First-principles data

[r²SCAN+SOC] lanthanum zinc germanide (La2Zn6Ge3) in P-62m, No. 189, (10-10) slab, 13.2 Å thick film: WF = 3.2 eV
[BEEF-vdW] Fe4Co3NiB4 in Amm2, neutral B vacancy, 36-atom cell, from the pure elements (remark: doubtful: it includes the strain energy of another functional's geometry): formation energy = 1.4 eV
[HSE06] vanadium niobium oxide (VNb4O12) in P1, No. 1: unit-cell parameter a = 5.082 Å, lattice parameter b = 5.550 Å, unit-cell parameter c = 7.646 Å
[r2SCAN] Pd-Al compound PdAl5 in I4/mcm, No. 140, Cd_Al (9-fold site), 1 in every 40 substituted: average DOS within approximately ±0.4 eV of the Fermi level = 0.263 states/eV per atom
[rev-vdW-DF2] TaNbCN in P3m1, No. 156: calculated energy gap = 0.0 eV
[r2SCAN] Sn3AsTe2 in C2/m, No. 12: minimum distance between any two atoms = 2.895 Å
[SG4] In4NP2As in Pmm2: average DOS within approximately ±0.4 eV of the Fermi level = 0.046 states/eV per atom
[HISS] barium ruthenium iridium arsenide (BaRuIrAs2) in I-4m2, No. 119, (100) slab, 6.1 Å thick film: average DOS within approximately ±0.2 eV of the Fermi level = 0.341 states/eV per atom
[PBEsol+DMFT] cobalt aluminum silicide (Co2AlSi) in P4/mmm, No. 123, (110) slab, 3.8 Å thick film: calculated energy gap = 0.0 eV
[r2SCAN] V-Ag compound V3Ag2 in I4/mmm, No. 139: average DOS within approximately ±0.2 eV of the Fermi level = 0.742 states/eV per atom
[HSE06] Pd-Ni-Sn compound PdNi2Sn4 in R-3m, No. 166: calculated energy gap = 0.0 eV
[MGGAC] yttrium scandium aluminum nitride (Y2Sc4AlN7) in R-3m, No. 166, Li_i⁰, simulation box of 42 atoms: calculated largest eigenvalue gap in the neighborhood of the Fermi level = 0.804 eV, calculated E_LUMO − E_HOMO = 0.000 eV
[r2SCAN] V-W compound V2W in Fd-3m, No. 227, Mn_V, 1 in every 16 substituted: average DOS within approximately ±0.4 eV of the Fermi level = 0.740 states/eV per atom
[HSE06] La2ScTe2S2(100) surface in I4/mmm, No. 139, 9.5 Å thick film: calculated energy gap = 0.0 eV
[HSE06] MgSO4 in I-4, No. 82: unit-cell parameter a = 5.267 Å, unit-cell parameter c = 7.653 Å, ρ = 1.883 g/cm³, mean nearest-neighbour distance = 1.536 Å, minimum distance between any two atoms = 1.458 Å [measured: MgSO4 (orthorhombic): density 2.93 g/cm³]
[LDA] nickel germanide (Ni3Ge4) in C2/m, No. 12: average DOS within approximately ±0.4 eV of the Fermi level = 0.388 states/eV per atom
[HSE06] palladium tin germanide (Pd5SnGe) in P4/mmm, No. 123, V_Sn⁰, pure-element reservoirs, 28-atom supercell (remark: doubtful: it includes the strain energy of another functional's geometry): formation energy = 3.7 eV
[PET-OMAD-S (machine-learned potential)] Au-Ag compound Au4Ag3 in Immm, No. 71, (001) slab, 10.0 Å thick film: specific surface energy = 1.3 J m⁻²
[TPSS] HfTiNi2Si2 in R3m, neutral Si vacancy (4-fold site), 24-atom cell, from the pure elements (remark: doubtful: it includes the strain energy of another functional's geometry): formation energy = 4.6 eV
[HSE06] Mg-La-Sc compound Mg6LaSc in P4/mmm, No. 123, V_Mg⁰ (next to 2 La, 10 Mg and 2 Sc), pure-element reservoirs, 32-atom supercell (remark: doubtful: it includes the strain energy of another functional's geometry): formation energy = 1.1 eV
[r²SCAN+rVV10] Ni-Au-Ag-Sn compound Ni2AuAgSn4 in C2/m, No. 12, (010) slab, 8.2 Å thick film: WF = 4.7 eV
[LDA] potassium magnesium cadmium arsenide (KMg2Cd2As3) in R-3m, No. 166, (11-20) slab, 4.4 Å thick film: calculated energy gap = 1.3 eV
[HSE12] In3AlP3As in Cm, No. 8, V_As⁰ (site 2 of 2), simulation box of 32 atoms: calculated largest eigenvalue gap in the neighborhood of the Fermi level = 0.929 eV, calculated E_LUMO − E_HOMO = 0.000 eV
[DD-PBE0] hafnium titanium tin sulfide (HfTiSnS6) in R3, No. 146, Zr_Hf, 1 in every 4 substituted: calculated largest eigenvalue gap in the neighborhood of the Fermi level = 0.949 eV, calculated E_LUMO − E_HOMO = 0.949 eV